r²SCAN run on SrCaGaGeN in P2₁/m, No. 11 finished: formation energy from the elements = -0.84 eV/atom